{"compound": "inverse spinel Mg2SnO4", "space_group": "Imma", "method": "DFT-LDA", "calculated band gap [eV]": 2.53}
{"compound": "Nb4AlCN4", "space_group": "R3m", "system": "external pressure of 7.5 GPa", "method": "DFT-LDA", "calculated band gap [eV]": 0.00}
{"compound": "AlPS4", "space_group": "P222", "method": "DFT-LDA", "calculated band gap [eV]": 2.39}
{"compound": "CSi3O8", "space_group": "P3m1", "method": "RPBE", "calculated band gap [eV]": 5.07}
{"compound": "ScCu3Se3", "space_group": "R-3", "system": "+3% biaxial strain in the (0001) plane, other dimensions held", "method": "r2SCAN+rVV10", "calculated band gap [eV]": 1.14}
{"compound": "hexagonal La2O3", "space_group": "P-3m1", "system": "+0.75% axial strain in the [1-100] direction", "method": "HSE06@PBE", "calculated band gap [eV]": 5.65, "observed": "unstrained La2O3 (P-3m1): band gap 6.0 eV"}
{"compound": "InGaAlN3 (indium gallium aluminum nitride)", "space_group": "P3m1", "method": "rSCAN", "calculated band gap [eV]": 1.13}
{"compound": "CdZn2Te3", "space_group": "I-4m2", "method": "DFT (PBEsol)", "calculated band gap [eV]": 0.94}